Computed values

formula, symmetry, system, method, remark, result
4H-silicon carbide, -, "substitutional La on the C site, 4H, La substituting for C(h) in an off-center geometry, charge +2, 1 unpaired electron, [La_C] = 1e20 cm⁻³, free-carrier scattering not included", HSE06 (partly with r2SCAN force constants) + T-matrix and Boltzmann transport, "the same calculation in r2SCAN missed its lab check on dopants that give free carriers; the defect's scattering is probably a little low; leaves out scattering by the defect's spin or reorientation; from a small supercell, whose images affect the defect strongly", in-plane (⊥ c) lattice thermal conductivity at 300 K 122 W/m·K; lattice contribution to the thermal conductivity in the c direction at 300 K 110 W/m·K
bixbyite indium oxide, -, "Na interstitial defect, +1 charge state, excluding phonon scattering by free carriers", r2SCAN + T-matrix and Boltzmann transport, this method missed its lab check on dopants that give free carriers; the defect's scattering is probably a little low, lattice heat conductivity for 1 × 10¹⁷ defects per cubic centimetre at 300 K 13.4 W/m·K; lattice thermal conductivity (LTC) with 1 × 10^18 defects/cm^3 at T = 300 K 13.4 W/m·K; κ_lat(300 K) at a defect concentration of 1×10¹⁹ cm⁻³ 13.3 W/m·K; κ_latt(300 K) at a defect concentration of 1×10²⁰ cm⁻³ 12.3 W/m·K; phonon heat conductivity for 1 × 10²¹ defects per cubic centimeter at 300 K 8.80 W/m·K
wurtzite gallium nitride, "P6_3mc, #186", "P interstitial defect, defect conc. 1E20/cm³, zero charge, 1 unpaired e⁻, directional avg.", HSE06 (partly with r2SCAN force constants) + T-matrix and Boltzmann transport, "the same calculation in r2SCAN missed its lab check; leaves out scattering by the defect's spin or reorientation; from a small supercell, whose images affect the defect strongly", "κL (300 K, massless defect, IFC perturbation only) 109 W/m·K"
monoclinic hafnium oxide, "P2_1/c, #14", "substitutional Co on the Hf site, charge state -2, 3 unpaired electrons, free-carrier scattering neglected, directionally averaged", r2SCAN + T-matrix and Boltzmann transport, this method missed its lab check on dopants that give free carriers; the defect's scattering is probably a little low; leaves out scattering by the defect's spin or reorientation; the host's anharmonic force constants fit less well than usual, lattice heat conductivity for 1 × 10¹⁷ defects per cubic centimetre at 300 K 13.0 W/m·K; lattice thermal conductivity (LTC) with 1 × 10^18 defects/cm^3 at T = 300 K 13.0 W/m·K; κ_lat(300 K) at a defect concentration of 1×10¹⁹ cm⁻³ 12.8 W/m·K; κ_latt(300 K) at a defect concentration of 1×10²⁰ cm⁻³ 11.2 W/m·K; phonon heat conductivity for 1 × 10²¹ defects per cubic centimeter at 300 K 6.43 W/m·K
cubic indium phosphide, "F-43m, #216", "substitutional W on the In site, 1 × 10²⁰ cm⁻³ neutral defects, each with 1 unpaired spin", r2SCAN + T-matrix and Boltzmann transport, this method missed its lab check; leaves out scattering by the defect's spin or reorientation; sensitive to a small gap between the defect's levels, phonon thermal conductivity kph at 300 K for a Casimir length of 20 nm 3.87 W/m·K; phonon thermal conductivity kph at 300 K for a Casimir length of 100 nm 8.83 W/m·K; phonon thermal conductivity kph at 300 K for a Casimir length of 1000 nm 18.7 W/m·K
diamond-cubic Ge, Fd-3m, "Ir on Ge's site, charge -1, no free-carrier scattering, 1e20 defects/cm³", HSE06 (partly with r2SCAN force constants) + T-matrix and Boltzmann transport, "the same calculation in r2SCAN missed its lab check on dopants that give free carriers; rough, as its electronic state depends on the k-points; rough, as an atom is too loosely held to be harmonic; the force constants are rough", phonon thermal conductivity kph at 300 K for a Casimir length of 20 nm 6.32 W/m·K; phonon thermal conductivity kph at 300 K for a Casimir length of 100 nm 11.0 W/m·K; phonon thermal conductivity kph at 300 K for a Casimir length of 1000 nm 14.6 W/m·K
ZnInGaO4, R3m, "Br on O's site, ordered model, (1 Ga + 3 Zn)-coordinated O site, charge +1, no free-carrier scattering, 1e20 defects/cm³", r2SCAN + T-matrix and Boltzmann transport, "this method missed its lab check on dopants that give free carriers; the defect's scattering is probably a little low; the real, disordered material conducts heat much less well", in-plane (⊥ c) lattice thermal conductivity at 300 K 20.3 W/m·K; lattice contribution to the thermal conductivity in the c direction at 300 K 14.5 W/m·K
alpha-alumina, -, "substitutional Hf on the Al site, direction-averaged, defect charge -1, carrier-phonon scattering not included", PBEsol (partly with r2SCAN force constants) + T-matrix and Boltzmann transport, the same calculation in r2SCAN missed its lab check on dopants that give free carriers; the defect's scattering is probably a little low; may not be converged in the phonon mesh, lattice heat conductivity for 1 × 10¹⁷ defects per cubic centimetre at 300 K 36.4 W/m·K; lattice thermal conductivity (LTC) with 1 × 10^18 defects/cm^3 at T = 300 K 35.9 W/m·K; κ_lat(300 K) at a defect concentration of 1×10¹⁹ cm⁻³ 32.8 W/m·K; κ_latt(300 K) at a defect concentration of 1×10²⁰ cm⁻³ 21.9 W/m·K; phonon heat conductivity for 1 × 10²¹ defects per cubic centimeter at 300 K 8.44 W/m·K
zinc blende ZnSe, "F-43m, #216", "substitutional Ge on the Zn site, defects of charge +2 at 1 × 10²⁰ cm⁻³, no scattering by free electrons or holes", r2SCAN + T-matrix and Boltzmann transport, this method missed its lab check on dopants that give free carriers; the defect's scattering is probably a little low; the change in the bonds probably reaches beyond the atoms calculated, phonon thermal conductivity kph at 300 K for a Casimir length of 20 nm 3.44 W/m·K; phonon thermal conductivity kph at 300 K for a Casimir length of 100 nm 6.61 W/m·K; phonon thermal conductivity kph at 300 K for a Casimir length of 1000 nm 11.2 W/m·K
β-silicon nitride, "P6_3/m, #176", "substitutional Ir on the Si site, defects of charge +1 at 1 × 10²⁰ cm⁻³, no scattering by free electrons or holes", PBEsol (partly with r2SCAN force constants) + T-matrix and Boltzmann transport, the same calculation in r2SCAN missed its lab check on dopants that give free carriers; the defect's scattering is probably a little low; this method makes the pure crystal's conductivity far too high, in-plane (⊥ c) lattice thermal conductivity at 300 K 34.8 W/m·K; lattice contribution to the thermal conductivity in the c direction at 300 K 66.0 W/m·K
C, Fd-3m, "Be on C's site, charge +1, 3 unpaired electrons, no free-carrier scattering", HSE06 (partly with r2SCAN force constants) + T-matrix and Boltzmann transport, "the same calculation in r2SCAN missed its lab check on dopants that give free carriers; leaves out scattering by the defect's spin or reorientation; from a small supercell, whose images affect the defect strongly", lattice heat conductivity for 1 × 10¹⁷ defects per cubic centimetre at 300 K 2600 W/m·K; lattice thermal conductivity (LTC) with 1 × 10^18 defects/cm^3 at T = 300 K 2510 W/m·K; κ_lat(300 K) at a defect concentration of 1×10¹⁹ cm⁻³ 1960 W/m·K; κ_latt(300 K) at a defect concentration of 1×10²⁰ cm⁻³ 978 W/m·K; phonon heat conductivity for 1 × 10²¹ defects per cubic centimeter at 300 K 385 W/m·K
wurtzite ZnO, P63mc, "Pt on Zn's site, neutral, 2 unpaired electrons, Pt relaxed off the site, 1e20 defects/cm³, averaged over directions", HSE06 (partly with r2SCAN force constants) + T-matrix and Boltzmann transport, the same calculation in r2SCAN missed its lab check; leaves out scattering by the defect's spin or reorientation, lattice thermal conductivity κL at 300 K in the mass-only approximation for defect scattering 33.4 W/m·K; κ_lat at 300 K with the defect modeled as a pure force-constant perturbation 32.5 W/m·K
zinc blende boron phosphide, -, "Cl interstitial defect, +1 charge state, excluding phonon scattering by free carriers", HSE06 (partly with r2SCAN force constants) + T-matrix and Boltzmann transport, "the same calculation in r2SCAN missed its lab check on dopants that give free carriers; from a small supercell, whose images affect the defect strongly", lattice heat conductivity for 1 × 10¹⁷ defects per cubic centimetre at 300 K 533 W/m·K; lattice thermal conductivity (LTC) with 1 × 10^18 defects/cm^3 at T = 300 K 514 W/m·K; κ_lat(300 K) at a defect concentration of 1×10¹⁹ cm⁻³ 415 W/m·K; κ_latt(300 K) at a defect concentration of 1×10²⁰ cm⁻³ 208 W/m·K; phonon heat conductivity for 1 × 10²¹ defects per cubic centimeter at 300 K 73.2 W/m·K
β-gallium oxide, -, "Ni interstitial defect, orientation-averaged, defect charge +2, spin moment 2 μB, concentration 1·10²⁰ cm⁻³, neglecting scattering by free electrons and holes", HSE06 (partly with r2SCAN force constants) + T-matrix and Boltzmann transport, the same calculation in r2SCAN missed its lab check on dopants that give free carriers; the defect's scattering is probably a little low; leaves out scattering by the defect's spin or reorientation, phonon thermal conductivity kph at 300 K for a Casimir length of 20 nm 4.48 W/m·K; phonon thermal conductivity kph at 300 K for a Casimir length of 100 nm 6.72 W/m·K; phonon thermal conductivity kph at 300 K for a Casimir length of 1000 nm 10.0 W/m·K
aluminum antimonide, "F-43m, #216", "substitutional S on the Sb site, defects of charge +1 at 1 × 10²⁰ cm⁻³, no scattering by free electrons or holes", PBEsol (partly with r2SCAN force constants) + T-matrix and Boltzmann transport, the same calculation in r2SCAN missed its lab check on dopants that give free carriers; the defect's scattering is probably a little low, phonon thermal conductivity kph at 300 K for a Casimir length of 20 nm 3.78 W/m·K; phonon thermal conductivity kph at 300 K for a Casimir length of 100 nm 7.61 W/m·K; phonon thermal conductivity kph at 300 K for a Casimir length of 1000 nm 15.3 W/m·K
zinc-blende GaAs, F-43m, "interstitial P, charge -1, no free-carrier scattering, 1e20 defects/cm³", HSE06 (partly with r2SCAN force constants) + T-matrix and Boltzmann transport, "the same calculation in r2SCAN missed its lab check on dopants that give free carriers; the defect's scattering is probably a little low; from a small supercell, whose images affect the defect strongly", "κL (300 K, massless defect, IFC perturbation only) 20.7 W/m·K"